[r²SCAN50] K2MnGeF6 in R-3, spins up-up-down: net magnetization = 0.17 Bohr magnetons per atom
[r2SCAN] Rh3Co4Ag in Pmm2: net magnetization = 1.32 Bohr magnetons per atom
[WC] Fe7InN2 in P4/mmm: net magnetization = 1.25 Bohr magnetons per atom
[r2SCAN] NpRh2Si2 in I4/mmm: net magnetization = 0.86 Bohr magnetons per atom